Simulation summary

r2SCAN predicts that Nb1 O4 Ti1 (Pmma) (-2.25% uniaxial strain along [010]) has a lattice constant a of 3.885 Å, a lattice constant b of 6.009 Å, a lattice constant c of 9.292 Å, a density of 3.135 g/cm³, a mean distance to the nearest neighbour of 1.892 Å and a shortest distance from Nb to its first shell of neighbours of 1.843 Å.